Computed values

With MACE-MPA-0 (machine-learned potential), we obtain for V₄InSiC₂ [P6̄m2] a polycrystalline shear modulus in the Voigt-Reuss-Hill approximation of 85.21 GPa, a VRH-averaged elastic modulus E of 218.3 GPa, an elastic constant C11 of 297.8 GPa, an elastic constant C12 of 113.8 GPa, an elastic constant C13 of 106.3 GPa and an elastic constant C33 of 250.9 GPa.
Calculations on VInBiF₆ [P3] with MACE-MPA-0 (machine-learned potential) (remark: doubtful: it relaxed to a cell whose proportions differ from the given one's by over 8%) yield a polycrystalline shear modulus in the Voigt-Reuss-Hill approximation of 10.96 GPa, a VRH-averaged elastic modulus E of 29.58 GPa, an elastic constant C11 of 63.87 GPa, an elastic constant C12 of 39.20 GPa, an elastic constant C13 of 16.10 GPa and an elastic constant C33 of 42.02 GPa.
Calculations on Li₂TeS₃ [Cc] with PET-OMAD-S (machine-learned potential) yield a polycrystalline shear modulus in the Voigt-Reuss-Hill approximation of 24.28 GPa, a VRH-averaged elastic modulus E of 58.55 GPa, a Poisson's ratio (Hill) of 0.206, a longitudinal sound velocity vl (polycrystalline) of 4.338 km/s, a polycrystalline transverse sound velocity of 2.641 km/s and a ΘD (elastic) of 326.1 K.
With MACE-MPA-0 (machine-learned potential), we obtain for ZrNbTiN₃ [P6₃22] a polycrystalline shear modulus in the Voigt-Reuss-Hill approximation of 118.1 GPa, a VRH-averaged elastic modulus E of 311.8 GPa, an elastic constant C11 of 447.3 GPa, an elastic constant C12 of 172.4 GPa, an elastic constant C13 of 211.6 GPa and an elastic constant C33 of 538.8 GPa.
Calculations on ZrGaSi2 [I4/mmm] with PET-OMAD-S (machine-learned potential) yield a polycrystalline shear modulus in the Voigt-Reuss-Hill approximation of 60.72 GPa, a VRH-averaged elastic modulus E of 156.6 GPa, an elastic constant C11 of 191.9 GPa, an elastic constant C12 of 115.9 GPa, an elastic constant C13 of 70.35 GPa and an elastic constant C33 of 218.3 GPa.
Calculations on Ta₂ZrCN₂ [P3m1] with PET-MAD-S 1.6 (machine-learned potential) yield a polycrystalline shear modulus in the Voigt-Reuss-Hill approximation of 123.5 GPa, a VRH-averaged elastic modulus E of 314.7 GPa, an elastic constant C11 of 380.6 GPa, an elastic constant C12 of 140.8 GPa, an elastic constant C13 of 170.7 GPa and an elastic constant C33 of 370.5 GPa.
Calculations on Hf₂PdCu [P4/mmm] with PET-OMAD-S (machine-learned potential) yield a polycrystalline shear modulus in the Voigt-Reuss-Hill approximation of 28.53 GPa, a VRH-averaged elastic modulus E of 80.12 GPa, an elastic constant C11 of 149.9 GPa, an elastic constant C12 of 133.0 GPa, an elastic constant C13 of 131.3 GPa and an elastic constant C33 of 165.5 GPa.
With BEEF-vdW, we obtain for SrCaSb [I4/mmm] a polycrystalline shear modulus in the Voigt-Reuss-Hill approximation of 24.12 GPa, a VRH-averaged elastic modulus E of 57.37 GPa, an elastic constant C11 of 56.70 GPa, an elastic constant C12 of 17.51 GPa and an elastic constant C13 of 13.50 GPa.
Calculations on AgSn₂Sb₃ [Cc] with PET-OMat-S (machine-learned potential) yield a polycrystalline shear modulus in the Voigt-Reuss-Hill approximation of 10.77 GPa, a VRH-averaged elastic modulus E of 29.46 GPa, a Poisson's ratio (Hill) of 0.367, a longitudinal sound velocity vl (polycrystalline) of 3.042 km/s, a polycrystalline transverse sound velocity of 1.392 km/s and a ΘD (elastic) of 142.3 K.
With PET-OMat-S (machine-learned potential), we obtain for B₂NP [P4̄m2] a polycrystalline shear modulus in the Voigt-Reuss-Hill approximation of 195.3 GPa, a VRH-averaged elastic modulus E of 454.6 GPa, an elastic constant C11 of 475.3 GPa, an elastic constant C12 of 63.51 GPa, an elastic constant C13 of 117.1 GPa and an elastic constant C33 of 484.2 GPa.
Calculations on In₄As₃Bi [Amm2] with DFT-PBEsol yield a polycrystalline shear modulus in the Voigt-Reuss-Hill approximation of 21.36 GPa, a VRH-averaged elastic modulus E of 55.90 GPa, a Poisson's ratio (Hill) of 0.309, a longitudinal sound velocity vl (polycrystalline) of 3.561 km/s, a polycrystalline transverse sound velocity of 1.874 km/s and a ΘD (elastic) of 199.7 K.
With MACE-MPA-0 (machine-learned potential), we obtain for AgCd₂GaO₄ [I4̄2m] a polycrystalline shear modulus in the Voigt-Reuss-Hill approximation of 20.10 GPa, a VRH-averaged elastic modulus E of 55.98 GPa, an elastic constant C11 of 117.5 GPa, an elastic constant C12 of 88.40 GPa, an elastic constant C13 of 79.00 GPa and an elastic constant C33 of 83.90 GPa.
Calculations on Pb3ZnS4 [P4/mmm] with PET-OMat-S (machine-learned potential) yield a polycrystalline shear modulus in the Voigt-Reuss-Hill approximation of 21.90 GPa, a VRH-averaged elastic modulus E of 56.45 GPa, an elastic constant C11 of 78.78 GPa, an elastic constant C12 of 45.52 GPa, an elastic constant C13 of 15.78 GPa and an elastic constant C33 of 90.81 GPa.
Calculations on CaIrGaZn [R3m] with PET-OMAD-S (machine-learned potential) yield a polycrystalline shear modulus in the Voigt-Reuss-Hill approximation of 22.17 GPa, a VRH-averaged elastic modulus E of 59.62 GPa, an elastic constant C11 of 135.2 GPa, an elastic constant C12 of 92.67 GPa, an elastic constant C13 of 24.49 GPa and an elastic constant C33 of 77.16 GPa.
Calculations on NbCoSi [P4/nmm] with MACE-MPA-0 (machine-learned potential) yield a polycrystalline shear modulus in the Voigt-Reuss-Hill approximation of 103.7 GPa, a VRH-averaged elastic modulus E of 264.8 GPa, an elastic constant C11 of 308.6 GPa, an elastic constant C12 of 143.0 GPa, an elastic constant C13 of 150.0 GPa and an elastic constant C33 of 277.9 GPa.
Calculations on Hg₃S₂Se [P6₃mc] with PET-MAD-S 1.6 (machine-learned potential) yield a polycrystalline shear modulus in the Voigt-Reuss-Hill approximation of 13.74 GPa, a VRH-averaged elastic modulus E of 37.82 GPa, an elastic constant C11 of 69.48 GPa, an elastic constant C12 of 44.10 GPa, an elastic constant C13 of 37.28 GPa and an elastic constant C33 of 83.62 GPa.
With MACE-MPA-0 (machine-learned potential), we obtain for Ta2NbSn3Se6 [P-62m] a polycrystalline shear modulus in the Voigt-Reuss-Hill approximation of 22.54 GPa, a VRH-averaged elastic modulus E of 60.14 GPa, a highest phonon frequency at q = 0 for the cell used in the calculation of 276.1 cm⁻¹, a ΔH_mix relative to TaSnSe₂ (P6̄m2) and NbSnSe₂ (P6̄m2) of -1.448 meV/atom and a Poisson's ratio (Hill) of 0.334.
With MACE-MPA-0 (machine-learned potential), we obtain for Rb2CdO2 [I4/mmm] a polycrystalline shear modulus in the Voigt-Reuss-Hill approximation of 9.57 GPa, a VRH-averaged elastic modulus E of 24.70 GPa, an elastic constant C11 of 25.66 GPa, an elastic constant C12 of 7.19 GPa, an elastic constant C13 of 16.67 GPa and an elastic constant C33 of 74.70 GPa.
With SevenNet-l3i5 (machine-learned potential), we obtain for YNi₂Ga₄ [I4/mmm] a polycrystalline shear modulus in the Voigt-Reuss-Hill approximation of 21.62 GPa, a VRH-averaged elastic modulus E of 60.32 GPa, an elastic constant C11 of 132.3 GPa, an elastic constant C12 of 103.2 GPa, an elastic constant C13 of 58.82 GPa and an elastic constant C33 of 155.9 GPa.
Calculations on AgTlSSe [I2₁2₁2₁] with MACE-MPA-0 (machine-learned potential) yield a polycrystalline shear modulus in the Voigt-Reuss-Hill approximation of 9.27 GPa, a VRH-averaged elastic modulus E of 25.77 GPa, a Poisson's ratio (Hill) of 0.389, a longitudinal sound velocity vl (polycrystalline) of 2.866 km/s, a polycrystalline transverse sound velocity of 1.220 km/s and a ΘD (elastic) of 134.9 K.
With DFT-PBEsol, we obtain for RaSnCl₅F [Cm] a polycrystalline shear modulus in the Voigt-Reuss-Hill approximation of 8.01 GPa, a VRH-averaged elastic modulus E of 21.18 GPa, a highest phonon frequency at q = 0 for the cell used in the calculation of 472.6 cm⁻¹, a Poisson's ratio (Hill) of 0.323, a longitudinal sound velocity vl (polycrystalline) of 2.686 km/s and a polycrystalline transverse sound velocity of 1.375 km/s.
With PET-OMat-S (machine-learned potential), we obtain for Hf3As4 [I-43d] a polycrystalline shear modulus in the Voigt-Reuss-Hill approximation of 50.34 GPa, a VRH-averaged elastic modulus E of 132.5 GPa, an elastic constant C11 of 198.8 GPa, an elastic constant C12 of 80.76 GPa, an elastic constant C44 of 45.25 GPa and a Poisson's ratio (Hill) of 0.316.
Calculations on CaSn₂N₂ [R3̄m] with SevenNet-l3i5+D3(BJ) (machine-learned potential) (remark: doubtful: it relaxed to a cell whose proportions differ from the given one's by over 8%) yield a polycrystalline shear modulus in the Voigt-Reuss-Hill approximation of 21.95 GPa, a VRH-averaged elastic modulus E of 60.90 GPa, an elastic constant C11 of 164.2 GPa, an elastic constant C12 of 74.93 GPa, an elastic constant C13 of 58.38 GPa and an elastic constant C33 of 117.1 GPa.
Calculations on TaNb₃P₂N₂ [Cm] with PET-OMAD-S (machine-learned potential) yield a polycrystalline shear modulus in the Voigt-Reuss-Hill approximation of 105.1 GPa, a VRH-averaged elastic modulus E of 271.4 GPa, a highest phonon frequency at q = 0 for the cell used in the calculation of 544.1 cm⁻¹, a ΔH_mix relative to TaNb₃P₄ (Cm) and TaNb₃N₄ (Cm) of 227.5 meV/atom, a Poisson's ratio (Hill) of 0.291 and a longitudinal sound velocity vl (polycrystalline) of 6.441 km/s.
Calculations on CaAl₂Te₄ [I422] with rev-vdW-DF2 yield a polycrystalline shear modulus in the Voigt-Reuss-Hill approximation of 13.46 GPa, a VRH-averaged elastic modulus E of 35.17 GPa, an elastic constant C11 of 35.27 GPa, an elastic constant C12 of 30.14 GPa and an elastic constant C13 of 16.07 GPa.
With PET-OMAD-S (machine-learned potential), we obtain for Ca2AuAs [Fm-3m] a polycrystalline shear modulus in the Voigt-Reuss-Hill approximation of 30.73 GPa, a VRH-averaged elastic modulus E of 77.30 GPa, an elastic constant C11 of 113.0 GPa, an elastic constant C12 of 23.17 GPa, an elastic constant C44 of 23.74 GPa and a Poisson's ratio (Hill) of 0.258.
With PET-OMAD-S (machine-learned potential), we obtain for NiCo₃Si₄ [R3] a polycrystalline shear modulus in the Voigt-Reuss-Hill approximation of 109.5 GPa, a VRH-averaged elastic modulus E of 282.2 GPa, an elastic constant C11 of 377.1 GPa, an elastic constant C12 of 145.5 GPa, an elastic constant C13 of 146.3 GPa and an elastic constant C33 of 369.3 GPa.
With PET-MAD-S 1.6 (machine-learned potential), we obtain for K₂PbBi₂ [Ibam] a polycrystalline shear modulus in the Voigt-Reuss-Hill approximation of 6.52 GPa, a VRH-averaged elastic modulus E of 16.69 GPa, a highest phonon frequency at q = 0 for the cell used in the calculation of 132.8 cm⁻¹, a Poisson's ratio (Hill) of 0.280, a longitudinal sound velocity vl (polycrystalline) of 2.025 km/s and a polycrystalline transverse sound velocity of 1.119 km/s.
Calculations on RbPtF₆ [R3̄m] with SevenNet-l3i5 (machine-learned potential) yield a polycrystalline shear modulus in the Voigt-Reuss-Hill approximation of 4.80 GPa, a VRH-averaged elastic modulus E of 12.88 GPa, a Poisson's ratio (Hill) of 0.342, a longitudinal sound velocity vl (polycrystalline) of 2.039 km/s, a polycrystalline transverse sound velocity of 0.999 km/s and a ΘD (elastic) of 129.8 K.
Calculations on Hf₃Te₂Se [R32] with optB88-vdW yield a polycrystalline shear modulus in the Voigt-Reuss-Hill approximation of 60.70 GPa, a VRH-averaged elastic modulus E of 153.2 GPa, an elastic constant C11 of 153.1 GPa, an elastic constant C12 of 67.86 GPa, an elastic constant C13 of 85.66 GPa and an elastic constant C33 of 192.3 GPa.
With PET-OMat-S (machine-learned potential), we obtain for Sn₂CuIn [P4/mmm] a polycrystalline shear modulus in the Voigt-Reuss-Hill approximation of 6.99 GPa, a VRH-averaged elastic modulus E of 20.06 GPa, an elastic constant C11 of 61.63 GPa, an elastic constant C12 of 51.15 GPa, an elastic constant C13 of 39.14 GPa and an elastic constant C33 of 76.71 GPa.
Calculations on Zr6PtZn [Pm-3] with MACE-MPA-0 (machine-learned potential) yield a polycrystalline shear modulus in the Voigt-Reuss-Hill approximation of 36.50 GPa, a VRH-averaged elastic modulus E of 98.23 GPa, an elastic constant C11 of 168.6 GPa, an elastic constant C12 of 74.62 GPa, an elastic constant C44 of 30.80 GPa and a Poisson's ratio (Hill) of 0.345.